Computed values

compound	symmetry	method	remark	result	experiment
Sc₆Ni₈Zn₁₅	Fm-3m	r2SCAN meta-GGA	-	shear modulus of elasticity 54 GPa; elastic modulus 140 GPa	-
LiMgZnBeScSe₅	Pm	r2SCAN meta-GGA	-	average volume per atom 20.6 Å^3/atom	-
SrCa₃Ni₁₃	R3m	r2SCAN meta-GGA	-	mass density 6.16 g/cm³; energy relative to competing phases 70 meV atom⁻¹; energy of cohesion 4.05 eV atom⁻¹; electronic density of states at the Fermi level N(EF) 0.74 per eV per atom	-
Ti₁₁SnO₂₄	P-31m	r2SCAN meta-GGA	-	formation energy per atom -3.16 eV atom⁻¹	-
K₂Sn₂S₅	C2/c	HSE06 hybrid DFT	-	theoretical energy gap 2.35 eV	band gap 2.36 eV (monoclinic)
NaTaWO6	Cc	r2SCAN meta-GGA	-	self-trapping energy of the electron polaron 0.97 eV; electron polaron level below the CBM 2.13 eV; energy gain from electron self-localization on a metal or metalloid atom 0.97 eV	-
CoPd₂Pt₂(11-2) surface	P2/m	r2SCAN meta-GGA	-	work function 5.21 eV	-
Tb₃ScS₆	Ia-3	r2SCAN meta-GGA	4f moments left out	total magnetic moment per atom 0.00 Bohr magnetons per atom	-
Mg2VF6	P42/mnm	r2SCAN+U	the magnetic order is undecided	largest atom-resolved magnetic moment 2.28 μ_B; magnetic polarization J 0.34 T; FM stabilisation energy against the most favourable competing order 0.0 meV per magnetic atom	-
zinc zirconate (ZnZrO₃)	R-3	r2SCAN meta-GGA	-	theoretical energy gap 4.50 eV	-
RbBiO₃	C2/m	r2SCAN+rVV10	-	average volume per atom 19.4 Å^3/atom	-
ordered Hg₁.₅Cd₀.₅InO₅B	Pbam	r2SCAN meta-GGA	-	theoretical energy gap 0.96 eV	-